DFT results

Crystal & Symmetry & Method & Spin magnetisation [T] \\
\hline
Co$_{4}$Mn$_{3}$V & I4/mmm, tetragonal & r²SCAN + SOC & 1.72 \\
Zn$_{5}$Fe$_{3}$ & Cmmm, orthorhombic & r²SCAN + SOC & 0.83 \\
Fe$_{4}$MoTa & F-43m, cubic & r²SCAN + SOC & 1.43 \\
Al$_{20}$Cr$_{2}$La & Fd-3m, cubic & r²SCAN + SOC & 0.09 \\
EuBa$_{3}$Br$_{4}$F$_{4}$ & P4mm, tetragonal & r²SCAN + SOC & 0.28 \\
Fe$_{2}$Nb$_{4}$N & Fd-3m, cubic & r²SCAN + SOC & 0.56 \\
Ti2FeNi9 & P4/mmm & r²SCAN + SOC & 0.47 \\
CuCo$_{2}$ & P-3m1, trigonal & r²SCAN + SOC & 1.26 \\